Computed values

crystal  space group  system  functional  remark  principal ⁶⁹Ga hyperfine value (smallest in size) [MHz]  principal ⁶⁹Ga hyperfine value (middle in size) [MHz]  principal ⁶⁹Ga hyperfine value (largest in size) [MHz]
wurtzite GaN  P6_3mc  beryllium in an interstitial position next to boron on the gallium site (Be_i–B_Ga), charge +1, spin 1/2, about Cs symmetry, nucleus: Ga with 4 N at 1.93 to 2.04 Å, 3.25 Å from the atom with the most spin, mean of 2 alike  HSE06  this charge is never the stable one; the isotropic part lacks core polarization  33.3  33.7  39.1
β-Ga2O3  C2/m  Be on Ga's site next to Cl on O's site, charge +1, spin 1/2, on the Ga site with 4 O at a mean 1.84 Å and the O site with 3 Ga at a mean 1.91 Å, about C1 symmetry, nucleus: Ga with 4 O at 1.81 to 1.89 Å, 3.16 Å from the atom with the most spin  HSE06  the isotropic part lacks core polarization  -32.9  -34.3  -35.0